{"formula": "tetragonal Li₂Zn₃O₄", "sg": "P4̄m2, No. 115", "case": "partner: Pt(111)", "xc": "r²SCAN", "adhesion work on the Pt(111) surface (r2SCAN meta-GGA) [J/m2]": 0.70, "wetting ratio with the platinum (111) surface calculated using the r²SCAN meta-GGA": 0.20}